DFT results

Calculations on the reaction O-H* + InMe3 → O-InMe2* + CH4 (first ligand exchange) on SiO2(0001) α-quartz surface bearing 9.7 geminal silanols/nm² (1.44 nm² simulation cell) with transition-state theory on HSE06-D3(BJ)//r2SCAN+rVV10 (remark: r2SCAN+rVV10 missed its lab check on barriers) yield a log10 of the rate constant of crossing the barrier in s⁻¹ (from the adsorbed state, 300 °C) of 8.0 and a log10 of the rate constant of crossing the barrier in s⁻¹ (from the adsorbed state, 400 °C) of 8.6.